Simulation summary

Within r2SCAN+rVV10, Ag2Rh2Pt5 [Imm2] (remark: doubtful: it includes the strain energy of another functional's geometry) is found to have an energy of formation of 0.09 eV/atom.
The (100) surface of Ta$_2$NbGe$_2$ [P4/mbm, #127] (slab thickness = 10.2 Å) was studied in r2SCAN, where its mean distance to the nearest neighbour equals 2.617 Å, its distance between the film's outermost nuclei equals 8.959 Å and its shortest distance between two atoms equals 2.572 Å.
The (110) surface of ordered CoGa$_{0.2}$Al$_{0.8}$ [P4/mmm, #123] (slab thickness = 6.0 Å) was studied in r2SCAN, where its surface energy equals 2.32 J/m2.
Within LDA, ordered Sn$_{0.5}$Si$_{0.25}$Ge$_{0.25}$N [Cm, #8] (remark: doubtful: it includes the strain energy of another functional's geometry) is found to have an energy of mixing from SnGeN2 and SnSiN2 in the Ima2 structure of 1.337 meV/atom.
The (110) surface of FeIr$_2$Rh [Pmm2, #25] (slab thickness = 6.5 Å) was studied in optB88-vdW (remark: not the ground state), where its density of states within about 0.2 eV of the Fermi level equals 1.225 states/eV per atom, its spin polarisation near the Fermi level equals 1.75 % and its largest spin moment on one atom equals 2.690 μB.
A Sn dopant on an As site (Sn$_\text{As}$) (site 3 of 5) in InAl$_2$B$_2$As$_5$ [R3m, #160] (1/15 substitution) was studied in mBEEF, where its calculated gap between filled and empty levels equals 0.000 eV.
Within r2SCAN, a neutral Ir interstitial (Ir$_\text{i}$) in Y$_4$Ir$_7$Ge$_6$ [Im$\bar{3}$m, #229] (34 atoms per supercell) is found to have a density of states within about 0.4 eV of the Fermi level of 0.346 states/eV per atom.
The (110) surface of pyrite-type GeN$_2$ (slab thickness = 9.9 Å) was studied in WC (remark: doubtful: it includes the strain energy of another functional's geometry), where its surface energy equals 2.61 J/m2.